Simulation summary

tetragonal CuNb (space group #123) by HSE06 → bulk modulus K 166 GPa
monoclinic AlGaInN₃ (space group #8) by PBEsol → bulk modulus K 173 GPa
tetragonal CdSc₂Mg (space group #123) by PBEsol → bulk modulus K 63 GPa
orthorhombic ZnHg₂CdS₄ (space group #38) by Stillinger-Weber (force field) → bulk modulus K 67 GPa
trigonal Y₂SSeH₂ (space group #164) by vdW-DF3-opt2 → bulk modulus K 91 GPa
WMoRu5Ir (space group Amm2) by PBEsol → bulk modulus K 343 GPa
trigonal VTaCSi (space group #164) by PET-OMAD-S (machine-learned potential) → bulk modulus K 207 GPa
hexagonal Al₃CuCa₃Si₂ (space group #189) by MACE-MPA-0 (machine-learned potential) → bulk modulus K 63 GPa
tetragonal MgRbP (space group #129) by PBEsol → bulk modulus K 28 GPa
tetragonal PbMgLi₂Se₄ (space group #82) by PBEsol → bulk modulus K 31 GPa
tetragonal ZnPt₄Mg₃ (space group #139) by PET-OMAD-S (machine-learned potential) → bulk modulus K 142 GPa
cubic ZnNaRb₂F₆ (space group #225) by PBEsol → bulk modulus K 43 GPa
orthorhombic TiHfC (space group #31) by PET-OMat-S (machine-learned potential) → bulk modulus K 168 GPa
tetragonal Ag₃AlTi₄ (space group #139) by EAM (force field) → bulk modulus K 102 GPa
triclinic ZnMg₅TeS₂Se₃ (space group #1) by PET-OMat-S+D3(BJ) (machine-learned potential) → bulk modulus K 51 GPa
hexagonal Zn₃Ag₂Sc (space group #191) by HSE06 → bulk modulus K 90 GPa
Mo2RhCu (space group P4/mmm) by PBEsol → bulk modulus K 259 GPa
LaTlSSe (space group P-6m2) by SevenNet-l3i5 (machine-learned potential) → bulk modulus K 37 GPa
Be2SSe (space group I-42d) by PBEsol → bulk modulus K 88 GPa
Hf2CoP (space group Amm2) by PBEsol → bulk modulus K 180 GPa
rhombohedral Mg₃HgS₃Te (space group #160) by SevenNet-l3i5 (machine-learned potential) → bulk modulus K 46 GPa
tetragonal RuFeSi₂ (space group #123) by PET-OMAD-S (machine-learned potential) → bulk modulus K 244 GPa
tetragonal CuAu₂Ta (space group #123) by PBEsol → bulk modulus K 191 GPa
orthorhombic InTaO₄ (indium orthotantalate) (space group #65) by PBEsol → bulk modulus K 190 GPa; vs measured: InTaO4 (wolframite, P2/c): bulk modulus 179 GPa
tetragonal Ti₅S₄ (space group #87) by PBEsol → bulk modulus K 105 GPa
tetragonal AuCs₅O₂Te (space group #123) by LDA → bulk modulus K 25 GPa
orthorhombic W₅Sc (space group #65) by PET-MAD-S 1.6 (machine-learned potential) → bulk modulus K 205 GPa
tetragonal Mo₂W₄NbTa (space group #115) by PBEsol → bulk modulus K 281 GPa
hexagonal InCuTi (space group #194) by MACE-MPA-0 (machine-learned potential) → bulk modulus K 98 GPa
MgSc2In (space group P4/mmm) by PET-OMat-S (machine-learned potential) → bulk modulus K 59 GPa
monoclinic KSiH₃ (potassium silyl) (space group #11) by r²SCAN → bulk modulus K 13 GPa
rhombohedral AlInS₃ (space group #161) by PET-OMAD-S (machine-learned potential) → bulk modulus K 86 GPa